Simulation summary

- Hf4GaSnN2 in P-6m2: r2SCAN+SOC volume 15.9 Å3/atom
- cobalt metaborate in C2/c: HSE06 (remark: not the ground state) formation enthalpy -2.24 eV per atom